silanol-terminated SiO2 (α-cristobalite, (101) face) with 4.9 single ≡Si–OH sites per nm², surface O atom (bonded to H and Si, and to Hf of the adsorbate; level with the adsorbate-free surface's top heavy atom) beside the adsorbed product of the step O-Hf(NEtMe)3* + Me2NNH2 → O-Hf(NEtMe)2(NHNMe2)* + HNEtMe (earlier: Hf(NEtMe)4 binds at O-H and loses NEtMe as HNEtMe), surface coverage 0.61 nm⁻²; HSE06 ΔSCF on r²SCAN+rVV10 geometries (remark: its lab check passed, but had no case like this; the product may have lower forms); binding energy Eb of the oxygen 1s level with respect to the vacuum level of the surface without adsorbates (calibrated to one measured line): 538.84 eV; O 1s core-level shift with respect to the substrate line: 0.89 eV
amorphous Al2O3 surface at a coverage of 7.2 OH per nm², surface O atom (bonded to H and 2 Al, and to Ti of the adsorbate; donating an H bond to O; 1.4 Å below the adsorbate-free surface's top heavy atom) beside intact adsorbed TiF4, surface coverage 0.90 nm⁻²; r²SCAN ΔSCF on r²SCAN+rVV10 geometries (remark: its lab check passed, but had no case like this; one small patch, and a learned potential made the glass; the surface is metastable, as it has a lower form; partly dissociated, with a bond stretched by over 18%; a bond of the surface opens); binding energy Eb of the oxygen 1s level with respect to the vacuum level of the surface without adsorbates (calibrated to one measured line): 537.20 eV; O 1s core-level shift with respect to the substrate line: 1.17 eV; initial-state contribution to the O 1s core-level shift relative to the substrate peak: 0.66 eV; core-hole screening contribution to the O 1s BE shift relative to the substrate signal: 0.51 eV
hydroxylated m-HfO2(-111) slab with 2.3 singly coordinated and 2.3 bridge-bonded OH groups per nm² of surface, surface O atom (bonded to 3 Hf, and to Si of the adsorbate; 1.2 Å below the adsorbate-free surface's top heavy atom) beside intact adsorbed SiF4, surface coverage 0.76 nm⁻²; PBEsol ΔSCF on r²SCAN+rVV10 geometries (remark: its lab check passed, but had no case like this); binding energy Eb of the oxygen 1s level with respect to the vacuum level of the surface without adsorbates (calibrated to one measured line): 535.89 eV; O 1s core-level shift with respect to the substrate line: 0.54 eV